Computed values

Formula  Method  Remark  Result
cubic CoSi(100)/L12 ScRh3(100) interface  r2SCAN+rVV10  -  work of separation 4.31 J/m²; shortest distance across 2.22 Å; contact potential -0.372 eV
Fm-3m TaC(100) on Fm-3m Ni(100)  r2SCAN+rVV10  -  work of separation 3.39 J/m²; shortest distance across 1.93 Å; contact potential -1.53 eV
Heusler Co2FeGa(100)/hexagonal BeO(10-10) interface  r2SCAN+rVV10  this method failed a lab check: work of separation  work of separation 1.32 J/m²
C2/m In2Si2O7(110) on P63/mmc MoS2(0001)  r2SCAN+rVV10  -  work of separation 0.329 J/m²; shortest distance across 2.79 Å; interface dipole 0.275 eV